| Formula | Symmetry | Case | Functional | Remark | Result |
|---|---|---|---|---|---|
| orthorhombic Rh1 Si1 | Pnma, #62 | random distribution of interstitial oxygen, mean over directions with stationary atoms, 3.0 defects for every 100 sites of the host lattice | LDA + Kubo-Greenwood on PBEsol geometries | not checked against measurements; may be somewhat high, as the method gives the perfect crystal a resistivity too; the host has few or slow carriers, so it may be off severalfold; many defects may have changed form on relaxing | residual resistivity 168 μΩ cm; residual resistivity per defect concentration 56 μΩ cm per % of sites |
| cubic C1 Ta1 | Fm-3m, #225 | Cl randomly substituted for C, mean over directions with stationary atoms, defect-to-lattice-site ratio 2.9:100, or 6% of the carbon positions | LDA + Kubo-Greenwood on PBEsol geometries | not checked against measurements | residual resistivity 43.2 μΩ cm; residual resistivity per defect concentration 15 μΩ cm per % of sites |
| CuAl | C2/m | randomly placed Cu atoms on Al sites, 6.0 per 100 lattice sites, or 12% of the Al sites, atoms at rest, averaged over directions | LDA + Kubo-Greenwood on PBEsol geometries | not checked against measurements | residual resistivity 14.4 μΩ cm; residual resistivity per defect concentration 2.4 μΩ cm per % of sites |
| amorphous-phase Al4Ca | - | generated by the melt-quench method, ionic motion neglected | LDA + Kubo-Greenwood on PBEsol geometries | the same calculation in r2SCAN missed its lab check on glasses; a learned potential made the glass | residual resistivity 92.5 μΩ cm |
| orthorhombic Pd1 Si1 | Pnma, #62 | Si randomly substituted for Pd, mean over directions with stationary atoms, defect-to-lattice-site ratio 6.2:100, or 12% of the palladium positions | r2SCAN + Kubo-Greenwood on PBEsol geometries | not checked against measurements; a cell changed shape, which a film might not allow | residual resistivity 109 μΩ cm; residual resistivity per defect concentration 17 μΩ cm per % of sites |
| Cu | Fm-3m | randomly placed Al atoms on Cu sites, 12.0 per 100 lattice sites, atoms at rest, averaged over directions | LDA + Kubo-Greenwood on PBEsol geometries | not checked against measurements | residual resistivity 8.7 μΩ cm; residual resistivity per defect concentration 0.72 μΩ cm per % of sites |
| orthorhombic Ni1 Si1 | Pnma, #62 | P randomly substituted for Si, mean over directions with stationary atoms, defect-to-lattice-site ratio 6.2:100, or 12% of the silicon positions | PBEsol + Kubo-Greenwood | not checked against measurements; the extrapolation to zero broadening is over 20% unsure | residual resistivity 13.3 μΩ cm; residual resistivity per defect concentration 2.1 μΩ cm per % of sites |
| cubic C1 Ti1 | Fm-3m, #225 | O randomly substituted for C, mean over directions with stationary atoms, defect-to-lattice-site ratio 5.8:100, or 12% of the carbon positions | PBEsol + Kubo-Greenwood | not checked against measurements; the extrapolation to zero broadening is over 20% unsure | residual resistivity 53.1 μΩ cm; residual resistivity per defect concentration 9.2 μΩ cm per % of sites |
| orthorhombic Si1 Zr1 | Cmcm, #63 | antisite mixing between the sublattices, LRO parameter 0.75, ordered = 1, random = 0, no phonons, orientation-averaged | r2SCAN + Kubo-Greenwood on PBEsol geometries | not checked against measurements; the lattice partly rebuilt itself on relaxing; a cell changed shape, which a film might not allow | residual resistivity 184 μΩ cm |
| amorphous W36Si54N10 | - | melt-quenched, atoms at rest | PBEsol + Kubo-Greenwood | the same calculation in r2SCAN missed its lab check on glasses; the true value may be far higher, owing to localization; such Si-rich glasses come out far too low; a learned potential made the glass | residual resistivity 281 μΩ cm |
| cubic Ta | Im-3m, #229 | random distribution of interstitial oxygen, mean over directions with stationary atoms, 3.0 defects for every 100 sites of the host lattice | r2SCAN + Kubo-Greenwood on PBEsol geometries | not checked against measurements | residual resistivity 13.8 μΩ cm; residual resistivity per defect concentration 4.6 μΩ cm per % of sites |
| W5Si3 | I4/mcm | randomly placed Si vacancies, 6.2 per 100 lattice sites, or 17% of the Si sites, atoms at rest, averaged over directions | PBEsol + Kubo-Greenwood | not checked against measurements; spin-orbit coupling, which is left out, would probably raise it | residual resistivity 100 μΩ cm; residual resistivity per defect concentration 16 μΩ cm per % of sites |